First-principles data

Task: estimate the r2SCAN+rVV10 result for orthorhombic La2WO6 in Pbca.
Answer: mass density 7.47 g/cm3 and cohesion energy 7.07 eV atom⁻¹

Q: What does r2SCAN meta-GGA give for triclinic Ag4CdFe2SnO8 in P1?
A: The mass density is 6.27 g/cm3, the energy above the lowest-energy combination of other phases is 142 meV/atom and the cohesion energy is 3.95 eV atom⁻¹.